Calculations on AlBN₂ (P3m1, trigonal) (+1.2% (101̄0) biaxial strain) with PBEsol yield a polycrystalline shear modulus in the Voigt-Reuss-Hill approximation of 137.5 GPa, a VRH-averaged elastic modulus E of 345.3 GPa, an E_strained − E_unstrained of 3.974 meV atom⁻¹, a mean in-plane stress σ_∥ (positive = tensile) of 6.478 GPa and a Poisson's ratio (Voigt–Reuss–Hill average) of 0.256.
With PBEsol, we obtain for NaCl-type strontia a polycrystalline shear modulus in the Voigt-Reuss-Hill approximation of 59.95 GPa, a VRH-averaged elastic modulus E of 148.3 GPa, a C11 of 185.5 GPa, a C12 of 48.14 GPa, a C44 of 54.74 GPa and a Poisson's ratio (Voigt–Reuss–Hill average) of 0.237. Measurements on it find a shear modulus of 58.7 GPa (300 K, Hill average of single-crystal elastic constants), a Young's modulus of 143 GPa (cubic, polycrystal, 293 K), a C11 of 170 GPa (298 K), a C12 of 43.5 GPa (cubic, single crystal, 300 K), a C44 of 55.6 GPa (298 K) and a Poisson's ratio of 0.21 (cubic, 293 K, polycrystal average from single-crystal data).